{"compound": "Hf4P2SeS3Cl2", "system": "sheet", "method": "PBE", "remark": "doubtful: it includes the strain energy of another functional's geometry", "mixing energy relative to isostructural Hf₂PS₂Cl and Hf₂PSe₂Cl sheets [meV/atom]": 3.319}